Calculated properties

formula & system & method & remark & result \\
\hline
near-interfacial O_i defect in a SiO2/Si3N4 stack & site in a-Si3N4 at 2.9 Å from interface no. 1, coordinated by 2 Si in the +1 state and by 2 Si in the -2 state & r²SCAN & one site in one model; one charge is only metastable; the glass itself may hold the carrier; includes a wider rearrangement of the stack; the same calculation in HSE06 missed its lab check & E(+1/0) − EV, with EV of amorphous Si3N4 -0.07 eV \\
an N dangling bond (backed by two Si and one Ga) near the interface of Si3N4 on the polar faces of Al0.25Ga0.75N & 1.1 Å into the amorphous Si3N4 from interface 1, the metal face, (0001), of Al0.25Ga0.75N against Si3N4 & HSE & one site in one model; this method missed its lab check & E(0/-1) − EV, with EV of amorphous Si3N4 1.05 eV; Ec − E(0/-1), amorphous Si3N4 3.39 eV \\
an N vacancy near the interface of amorphous Al2O3 on amorphous Si3N4 & 0.2 Å into the amorphous Si3N4 from interface 2, at a site bonded to 2 Al + 2 Si & HISS & one site in one model; the defect moves or rebonds away from this site; includes a wider rearrangement of the stack; not converged with the cell's size; the same calculation in HSE06 missed its lab check & E(+3/0) − EV, with EV of amorphous Si3N4 2.34 eV \\
an N vacancy near the interface of Si3N4 on Si(111) & 5.1 Å into the amorphous Si3N4 from interface 2, at a site bonded to 3 Si & HSE & one site in one model; one charge is only metastable; not converged with the cell's size; this method missed its lab check & E(+1/-1) − EV, with EV of amorphous Si3N4 2.54 eV; Ec − E(+1/-1), amorphous Si3N4 1.90 eV \\